{"formula": "HfIr2In", "sg": "P4/mmm", "xc": "HSE", "density of states within about 0.2 eV of the Fermi level [states/eV per atom]": 0.234, "mean Fermi velocity [10⁵ m/s]": 8.024}
{"formula": "SrBa₂H₃O₃Br₃", "sg": "No. 146", "case": "+1% uniaxial strain along [11-20]", "xc": "DD-r2SCANH", "calculated band gap [eV]": 7.12}